cubic Ta [Im-3m, no. 229] (in uniaxial strain normal to (111), lateral lattice held) was studied in r²SCAN (remark: past the first instability in r2SCAN), where its bond length d of the most stretched Ta–Ta pair at a tensile strain of 27% equals 3.633 Å, its bond length d of the most stretched Ta–Ta pair at a tensile strain of 30% equals 3.719 Å, its bond length d of the most stretched Ta–Ta pair at a tensile strain of 33% equals 3.804 Å, its bond length d of the most stretched Ta–Ta pair at a tensile strain of 36% equals 3.890 Å, its bond length d of the most stretched Ta–Ta pair at a tensile strain of 39% equals 3.976 Å and its bond length d of the most stretched Ta–Ta pair at a tensile strain of 42% equals 4.062 Å.